Calculated properties

[DD-PBE0 on HSE06 geometries] monoclinic zirconium dioxide, Cl-for-O substitution (Cl_O), charge +2, spin 1/2, on the O site with 3 Zr at a mean 2.09 Å, about C1 symmetry, nucleus: Zr with 7 O at 2.05 to 2.31 Å, 2.15 Å from the atom with the most spin (remark: this charge is never the stable one; the isotropic part lacks core polarization): axial ⁹¹Zr hyperfine coupling b (A∥ = a + 2b) = 0.53 MHz